First-principles data

When a substitutional chromium impurity at the gallium site (Cr_Ga) in gallium nitride (GaN) (charge -1, spin 2, about C3v symmetry, nucleus: Cr with 4 N at 2.02 to 2.10 Å, part of the defect and with the most spin) is calculated with HSE06 (remark: transition-metal guests' couplings missed their lab check; the orbital term is left out, and may be large), the Fermi contact hyperfine coupling of ⁵³Cr is 22.1 MHz and the anisotropic hyperfine constant b of ⁵³Cr (A∥ = a + 2b) is 6.67 MHz.
We ran r²SCAN+rVV10 on a Zn atom (in C2H5Zn; bonded to C, and to 4 Cu of the surface) of the adsorbed product of the step ZnEt2 → ZnEt* + Et* on bare Cu(100) (coverage 0.99 per nm²) (remark: the product may have lower forms) and found that its internuclear distance of the zinc-carbon bond is 1.97 Å, its min. Zn-Cu bond length (to surface) is 2.50 Å, its maximum bond length r_max(Zn–Cu_surf) is 2.53 Å and its height along the surface normal, measured from the adsorbate-free slab's topmost heavy atom is 1.8 Å.
When a carbon–fluorine defect pair (C_O–F_O) in α-alumina (in the q = -3 charge state) is calculated with r²SCAN (remark: such values missed their lab check, which had only other elements), the initial-state chemical shift of the aluminum 2p binding energy for one atom 0.7 Å from the centre of the defect, referenced to the perfect lattice is -2.07 eV, the initial-state chemical shift of the aluminum 2p binding energy for one atom 2.0 Å from the centre of the defect, referenced to the perfect lattice is -1.87 eV, the initial-state chemical shift of the aluminum 2p binding energy for one atom 2.5 Å from the centre of the defect, referenced to the perfect lattice is -1.84 eV, the initial-state chemical shift of the aluminum 2p binding energy for one atom 2.6 Å from the centre of the defect, referenced to the perfect lattice is -1.32 eV, the initial-state chemical shift of the aluminum 2p binding energy for one atom 2.8 Å from the centre of the defect, referenced to the perfect lattice is -1.98 eV and the initial-state chemical shift of the aluminum 2p binding energy for one atom 3.1 Å from the centre of the defect, referenced to the perfect lattice is -1.80 eV.
We ran ωB97X-D3(BJ) on the transition state of the gas-phase abstraction Sc(Me-amd)3 + CH3 → Sc(CH3NC(CH3)NCH2)(Me-amd)2 + CH4 (doublet path; Me-amd: N,N'-dimethylacetamidinate) and found that its absolute value of the imaginary frequency is 1456 1/cm, its net Hirshfeld charge on the first reactant moiety is 0.05 e and its fragment spin population of reactant 1 is 0.44.